* InAl₂N₂As in #8, C dopant on a N site (C_{N}) (site 1 of 4), 1 out of 12: optB88-vdW (remark: doubtful: it includes the strain energy of another functional's geometry) substitution energy 2.62 eV
* LaSc₂Ni in #123, Co dopant on a Ni site (Co_{Ni}), 1 out of 8: MACE-MPA-0 (machine-learned potential) substitution energy 0.27 eV
* TiAl3-type VPt₃, Li dopant on a Pt site (Li_{Pt}) (site 2 of 2), 1 out of 24: r2SCAN+D3(BJ) (remark: doubtful: it includes the strain energy of another functional's geometry) substitution energy -0.05 eV
* Ti2W4CN5 in P3m1, Cl substituting for C, 1 in 4: SG4 (remark: doubtful: it includes the strain energy of another functional's geometry) substitution energy 1.91 eV
* LaPdZnGe₂ in #119, Ni dopant on a Zn site (Ni_{Zn}), 1 out of 5: hybrid DFT (HSE06) substitution energy -0.08 eV
* AgZn₂GaSe₄ in #6, Co dopant on a Ga site (Co_{Ga}), 1 out of 4: DFT (PBEsol) (remark: doubtful) substitution energy 1.59 eV
* magnesium orthovanadate in #64, Co dopant on a Mg site (Co_{Mg}) (site 1 of 2), 1 out of 6: DFT (r2SCAN) substitution energy 3.79 eV
* HfFeCoGa in #216, Ge dopant on a Ga site (Ge_{Ga}), 1 out of 8: DFT (r2SCAN) substitution energy 0.31 eV